Computed values

[scalar-relativistic MP2] Be + Ne system (two neutral atoms in free space), lowest-energy state found, with respect to the isolated atoms (remark: not checked against measurements): interaction energy at a separation of 1.2 Å = 3.912 eV, interaction energy at a separation of 1.3 Å = 2.800 eV, interaction energy at a separation of 1.4 Å = 2.138 eV, interaction energy at a separation of 1.5 Å = 1.716 eV, interaction energy at a separation of 1.6 Å = 1.419 eV, interaction energy at a separation of 1.8 Å = 0.991 eV
[HSE06 hybrid DFT] monoclinic InGaZnO4 (IGZO) [P2/m, no. 10], substitutional chromium on the gallium site, cation-ordered structure, lowest-energy configuration for each charge state (remark: not checked against measurements): trap level Et − Ev (1+/0) = 2.01 eV, pressure coefficient of the (+1/0) transition level relative to the valence band maximum = 0 meV/GPa, pressure coefficient of the energy separation from the (+1/0) level up to the CBM = 23 meV/GPa
[optB88-vdW//r2SCAN+rVV10] Cu2O(100) with 5.6 bridging OH per nm² (a model of copper's native oxide), reaction AlMe2(OiPr) → AlMe(OiPr)* + Me* (AlMe2(OiPr) = isopropoxodimethylaluminium), 1.43 nm² cell (remark: r2SCAN+rVV10 missed its lab check on barriers): transition-state level, with the zero of energy at the separated reactants = -0.58 eV
[LAK on r2SCAN geometries] amorphous oxide of Ga and Zn in the atomic ratio 5:1, O atom (bonded to 3 Ga; 3.05 Å from the defect) at interstitial H (charge +1; as a hydroxyl; nearest metals Zn at 2.4 Å, Ga at 2.6 Å, Ga at 2.6 Å, Zn at 2.8 Å and Zn at 2.8 Å) (remark: such values missed their lab check; a learned potential made the glass): oxygen-17 quadrupolar coupling C_Q = 5.60 MHz